Simulation summary

With LDA, we obtain for SiGe (P6_3/mmc, hexagonal) a mass per unit volume of 4.813 g/cm³, a nearest-neighbor distance averaged over all atoms of 2.592 Å, a unit-cell parameter a of 3.728 Å, a unit-cell edge length c of 5.774 Å and a shortest Si nearest-neighbor distance of 2.592 Å.